Computed values

Compound & Case & Method & Remark & Ground-state IAO charge of P [e] \\
\hline
Al₂O₃ on InP(001) with In termination & added P atom (bonded to 3 O at 1.50 to 1.60 Å and 1 P at 2.16 Å; 0.4 Å into the InP from the interface) at P on In's site (charge +2; 0.4 Å into the InP from the interface) in a stack & HSE06 & one small model of the interface; includes a wider rearrangement of the stack; atoms move off their sites & 1.83 \\